Calculated properties

[r²SCAN] Au₂Pt₃La (P6/mmm, #191): mean atomic volume = 19.6 Å3/atom
[r²SCAN] SrLaZn4 (P6/mmm): formation energy = -0.32 eV/atom
[r²SCAN] FeVNb (Imma, #74): C44 = 73.3 GPa, C55 = 83.8 GPa, C66 = 70.6 GPa
[r²SCAN] Ga₃Rh₄Ca₂Ge (P4̄m2, #115): shear modulus of elasticity = 30.7 GPa, E-modulus = 84.6 GPa, Poisson's ratio = 0.38, D_calc = 7.11 g/cm3, hydrostatic bulk modulus = 117 GPa, universal anisotropy index A^U = 0.11
[r²SCAN] RuMnV (I4mm, #107): formation energy = -0.26 eV/atom
[r²SCAN+rVV10 shifted to the HSE06 gap] ScSeBr (Pmmn, #59): index of refraction along a at a wavelength of 589 nm = 2.62, b-axis refractive index at 589 nm = 2.81, refractive index along the c axis at 589 nm = 2.41
[r²SCAN] Ga₃Zn₂Sc₃ (Cmcm, #63): 3d-projected local density of states at the Fermi level per eV per scandium atom = 0.74, 3d-projected local density of states at the Fermi level per eV per zinc atom = 0.014, 4s-projected local density of states at the Fermi level per eV per gallium atom = 0.015, 4p-projected local density of states at the Fermi level per eV per gallium atom = 0.21
[r²SCAN+rVV10] UP₂O₆F₂ (P3̄m1, #164): energy above hull (E_hull) = 0.0 meV/atom, cohesion energy = 5.83 eV/atom, D_calc = 4.79 g/cm3, formation energy per atom including spin-orbit coupling = -2.928 eV/atom